Ni6BSi2 in P-62m, [0001] axis strained uniaxially by -0.8% | DFT (PBE) | density of states within about 0.2 eV of the Fermi level: 0.447 states/eV per atom
Ga4AlP5 in Imm2, -3.6% biaxial strain in the (001) plane | PET-OMat-S (machine-learned potential) | volume: 20 Å³/atom
TiS2 in P-3m1, -3% biaxial strain parallel to (0001) | PBE+D3(BJ) | calculated band gap: 0.0 eV; vs measured: unstrained TiS2 (P-3m1): band gap = 0.2 eV (approximate, degenerate semiconductor)
Y3AlO6 in R3 | DFT (PBE) | volume: 13 Å³/atom